With r2SCAN+rVV10, we obtain for La- and W-codoped o-ZrO2 (Pca2₁), La at 12.5% and W at 6.25% of the cation sublattice (unstressed, disorder represented by a single Zr26La4W2O64 quasirandom cell) a mean Z* of La of 4.37 e, a mean Z* of Zr of 5.40 e, a mean Z* of W of 6.50 e and a mean Z* of O of -2.67 e.
With r2SCAN+rVV10, we obtain for polar orthorhombic HfO2 (space group Pca2_1) with 3.12% of the cations replaced by La and 1.56% of the anions replaced by H (unstressed, disorder represented by a single Hf31LaO63H quasirandom cell) a mean Z* of La of 4.18 e, a mean Z* of Hf of 5.19 e, a mean Z* of O of -2.61 e and a mean Z* of H of -0.93 e.
Calculations on La,F-codoped monoclinic Hf0.5Zr0.5O2 (P21/c) with La on 12.5% of cation sites and F on 6.25% of anion sites (unstressed, disorder represented by a single Hf14Zr14La4O60F4 quasirandom cell) with r2SCAN+rVV10 yield a mean Z* of La of 4.33 e, a mean Z* of Hf of 5.12 e, a mean Z* of Zr of 5.20 e, a mean Z* of O of -2.59 e and a mean Z* of F of -1.56 e.